Computed values

We ran r²SCAN+rVV10 on monoclinic CsAgLaBr6 (space group C2) and found that its formation energy per atom is -1.5 eV atom⁻¹.
We ran r2SCAN on tetragonal CuCm2O4 (space group I4/mmm) and found that its formation energy per atom is -2.7 eV atom⁻¹.
When tetragonal Ti2NiB2 (space group P4/mbm) is calculated with r2SCAN, the formation energy per atom is -0.8 eV atom⁻¹.
We ran r²SCAN+rVV10 on BaLa5Se6 (space group C2/m) and found that its formation energy per atom is -2.3 eV atom⁻¹.